According to DFT (r2SCAN), a single O vacancy near where noncrystalline Al₂O₃ meets the (112̄0) face of ZnO (0.5 Å into the ZnO from interface 1, at a site bonded to 1 Al + 3 Zn) (remark: one site in one model; a metastable level in HSE06; the same calculation in HSE06 missed its lab check) has a transition level above valence band of ZnO (+1/0) of 0.94 eV.